Calculated properties

Be2Si2P3Bi (space group C2, no. 5) was studied in DFT (LDA) (remark: doubtful: the gap is so narrow that the bands may be inverted), where its hole mass (harmonic mean over directions) equals 0.309 m_e.

LiBaBiICl5 (space group P1) was studied in DFT (PBEsol) (remark: doubtful), where its hole mass (harmonic mean over directions) equals 1.977 m_e.

R-Nb2O5 (space group C2/m, no. 12) (+1.2% axial strain in the [001] direction) was studied in vdW-DF3-opt1, where its hole mass (harmonic mean over directions) equals 1.929 m_e, its energy relative to the unstrained cell equals 1.208 meV/atom and its uniaxial stress, positive in tension equals 2.409 GPa.

Within DFT (r2SCAN), Li2RbBrCl2 (space group Immm, no. 71) (-1.6% axial strain in the [010] direction) (remark: doubtful) is found to have a hole mass (harmonic mean over directions) of 1.549 m_e.

CsGeI2Br (space group Pmmm, no. 47) was studied in DFT (r2SCAN), where its hole mass (harmonic mean over directions) equals 0.319 m_e.

C7H6N4O (space group P-1, no. 2) was studied in r2SCAN+D4, where its hole mass (harmonic mean over directions) equals 4.798 m_e.

CdZnSr4Ge4O2S12 (space group P-4, no. 81) was studied in DFT (PBEsol) (remark: doubtful), where its hole mass (harmonic mean over directions) equals 2.285 m_e.

C6H6N4O2 (space group P-1, no. 2) (biaxially strained by +3% in the (001) plane, cell otherwise fixed) was studied in r2SCAN+D3(BJ) (remark: doubtful), where its hole mass (harmonic mean over directions) equals 4.843 m_e.

Within SCAN+rVV10, Pb2SrTe3 (space group P-3m1, no. 164) is found to have a hole mass (harmonic mean over directions) of 0.238 m_e.

HMnOI (space group Pmc21) (-3% biaxial strain in the (010) plane) was studied in DFT (r2SCAN), where its hole mass (harmonic mean over directions) equals 0.507 m_e, its largest spin moment on one atom equals 4.512 μB, its energy relative to the unstrained cell equals 7.866 meV/atom and its mean in-plane stress, positive in tension equals -2.484 GPa.

LiK2Rb3As2 (space group R-3m, no. 166) was studied in TASK (remark: doubtful), where its hole mass (harmonic mean over directions) equals 2.493 m_e.

Pb2Sr3O7 (space group I4/mmm, no. 139) was studied in vdW-DF2 (remark: doubtful), where its hole mass (harmonic mean over directions) equals 0.964 m_e.

Within DFT (r2SCAN), Hf3Si4C7 (space group R3m, no. 160) (remark: doubtful) is found to have a hole mass (harmonic mean over directions) of 2.430 m_e.

C4Cl3CoO4Ge (space group R3, no. 146) (1 GPa) was studied in r2SCAN+D3(BJ) (remark: doubtful), where its hole mass (harmonic mean over directions) equals 7.931 m_e.

VPbS3 (space group Cmc21, no. 36) was studied in DFT (r2SCAN) (remark: doubtful), where its hole mass (harmonic mean over directions) equals 3.486 m_e.

Within r2SCAN+D3(BJ)-ATM, C6H8FNTe2 (space group P41, no. 76) is found to have a hole mass (harmonic mean over directions) of 2.198 m_e.

Within DFT (r2SCAN), Zn2B2SiO7 (space group P-421m) (remark: doubtful) is found to have a hole mass (harmonic mean over directions) of 8.555 m_e.

Within DFT (LDA), fcc Ar (2 GPa) (remark: doubtful) is found to have a hole mass (harmonic mean over directions) of 1.458 m_e.

gahnite (Al2ZnO4) was studied in DFT (LDA) (remark: doubtful), where its hole mass (harmonic mean over directions) equals 0.913 m_e.

MgSiO3 post-perovskite (-1.2% axial strain in the [100] direction) was studied in AK13 (remark: doubtful), where its hole mass (harmonic mean over directions) equals 1.398 m_e.

Within LAK, Ge6SnSe8 (space group R-3, no. 148) is found to have a hole mass (harmonic mean over directions) of 1.034 m_e.

ZrAg3KSe2S2 (space group Cmm2, no. 35) ((001) in-plane biaxial strain of +3%) was studied in DFT (PBEsol), where its hole mass (harmonic mean over directions) equals 0.812 m_e, its energy relative to the unstrained cell equals 9.206 meV/atom and its mean in-plane stress, positive in tension equals 1.864 GPa.

HgAt2 (space group I-42d, no. 122) was studied in DFT (PBEsol), where its hole mass (harmonic mean over directions) equals 0.268 m_e, its shear modulus (Hill average) equals 5.35 GPa, its Young's modulus (Hill average) equals 13.72 GPa, its elastic constant C11 equals 14.30 GPa and its elastic constant C12 equals 7.87 GPa.

WTiO5 (space group Pmc21, no. 26) was studied in DFT (r2SCAN) (remark: doubtful), where its hole mass (harmonic mean over directions) equals 1.830 m_e.

Al4B2N4AsP (space group Cm, no. 8) (constrained to the Ga4B2N4AsP lattice) was studied in DFT (LDA), where its hole mass (harmonic mean over directions) equals 0.437 m_e.

Within PBEsol+D3(BJ), C6H2B2Cl2O4 (space group P-1, no. 2) (1 GPa) (remark: doubtful) is found to have a hole mass (harmonic mean over directions) of 1.650 m_e.

NbHf2YO8 (space group I-4m2, no. 119) was studied in DFT (PBEsol) (remark: doubtful), where its hole mass (harmonic mean over directions) equals 4.178 m_e.

Al2Ga2NP3 (space group Cm, no. 8) ((100) in-plane biaxial strain of -1%) was studied in TASK, where its hole mass (harmonic mean over directions) equals 0.307 m_e.

Within DFT (r2SCAN), SnKSb (space group P63mc, no. 186) is found to have a hole mass (harmonic mean over directions) of 0.294 m_e.

Within DFT (PBEsol), RbMg4Sb3 (space group P4/mmm) is found to have a hole mass (harmonic mean over directions) of 0.522 m_e, a shear modulus (Hill average) of 12.45 GPa, a Young's modulus (Hill average) of 31.67 GPa, an elastic constant C11 of 61.29 GPa and an elastic constant C12 of 9.68 GPa.

Within rev-vdW-DF2, C16H11BrO (space group P21/c, no. 14) is found to have a hole mass (harmonic mean over directions) of 4.964 m_e.

Within DFT (r2SCAN), RbAlP (space group C2/m) (-0.8% uniaxial strain along [010]) is found to have a hole mass (harmonic mean over directions) of 0.492 m_e, an energy relative to the unstrained cell of 0.384 meV/atom and a uniaxial stress, positive in tension of -0.581 GPa.